r2SCAN+rVV10 run on (0001)-oriented β-Si3N4 with surface concentrations of 6.0 × 10¹⁴ NH2/cm² and 6.0 × 10¹⁴ NH/cm², Hf atom (in Cl2H3HfN2; bonded to 2 N and 2 Cl, and to 4 N of the surface) of the adsorbed product of the step N-HfCl3* + N2H4 → N-HfCl2(NHNH2)* + HCl (earlier: HfCl4 binds at N-H and loses Cl as HCl), at a coverage of 0.67/nm² (remark: the product may have lower forms) finished: height above the topmost non-hydrogen atom of the adsorbate-free surface = 0.7 Å
r2SCAN+rVV10 run on bare Si(100) slab with p(2×2) dimer buckling, Xe atom (no bond to the surface) of reacted XeF2 (split into Xe (with no bond to the surface) and 2 × F (on Si)), at a coverage of 0.85/nm² (remark: other products may be lower) finished: height above the topmost non-hydrogen atom of the adsorbate-free surface = 2.2 Å
r2SCAN+rVV10 run on bare (0001) surface of α-Al2O3, F atom (bonded to C; F-C 1.33 Å; one of 3 alike) of intact adsorbed hexafluorobutadiene, at a coverage of 0.73/nm² finished: height above the topmost non-hydrogen atom of the adsorbate-free surface = 2.0 Å
r2SCAN+rVV10 run on bare RuAl(110) surface, C atom (bonded to N and 2 C; C-N 1.35 Å, C-C 1.41 to 1.43 Å) of intact adsorbed benzotriazole, at a coverage of 1.00/nm² finished: height above the topmost non-hydrogen atom of the adsorbate-free surface = 2.5 Å